DFT results

r2SCAN+rVV10 predicts that a free-standing (101) film of 8 cation layers cut from polar orthorhombic (Pca21) ZrO2 (polar axis c, with 3 HCl taken up on each face per 37 Å² cell) (remark: not checked against measurements; it may have no barrier to the lower form; sensitive to the arrangement of H; only metastable; the k-mesh can miss a band edge) has an ionization potential (IP) on the positive-polarization side of 7.21 eV, a VBM depth below the vacuum level of the negative polar face of 7.59 eV, an EA of the positively polarized surface of 4.51 eV, an EA of the negatively polarized surface of 4.88 eV and a computed bandgap energy (counting any surface states) of 2.71 eV.
r2SCAN+rVV10 predicts that a freestanding (010)-oriented antipolar Pbca Hf0.5Zr0.5O2 thin film with a thickness of 6 cation layers (10.0 x 5.2 x 5.1 Å reference cell for hkl, interleaved Hf and Zr planes, top and bottom surfaces each with 2 H2O adsorbed per 51 Å² cell) (remark: not checked against measurements; sensitive to the arrangement of H; the k-mesh can miss a band edge) has an ionisation potential referenced to the higher of the two faces' vacuum levels of 7.13 eV, an ionisation potential referenced to the lower of the two faces' vacuum levels of 6.88 eV, an E_vac − E_CBM at the surface with the higher vacuum level of 2.85 eV, an electron affinity of the surface with the lower vacuum level of 2.59 eV and a computed bandgap energy (counting any surface states) of 4.29 eV.
one-shot HSE06 on r2SCAN+rVV10 orbitals and geometries predicts that an unsupported 6-cation-layer HfO2 (010) slab cleaved from the monoclinic P21/c phase (1 × (O → 2 F) per face per cell, cell area 26 Å²) (remark: this method missed its lab check; the k-mesh can miss a band edge) has a depth of the bulk valence band maximum below the average of the two surface vacuum levels of 9.05 eV.